Simulation summary

r²SCAN predicts that Ti2PdIn (#123) has an imaginary part of the interband dielectric function at 3 eV of 11 and an imaginary part of the interband dielectric function at 5 eV of 9.8. r²SCAN gives Sr2Cu2Au (#12) an imaginary part of the interband dielectric function at 0.5 eV of 57, an imaginary part of the interband dielectric function at 0.75 eV of 42, an imaginary part of the interband dielectric function at 1 eV of 27, an imaginary part of the interband dielectric function at 1.25 eV of 20, an imaginary part of the interband dielectric function at 1.5 eV of 15 and an imaginary part of the interband dielectric function at 2 eV of 11. r²SCAN gives Mg3ZnIn (#12) an imaginary part of the interband dielectric function at 3 eV of 4.7 and an imaginary part of the interband dielectric function at 5 eV of 0.96. r²SCAN predicts that Ta2NiSi (#38) has an imaginary part of the interband dielectric function at 3 eV of 16 and an imaginary part of the interband dielectric function at 5 eV of 12.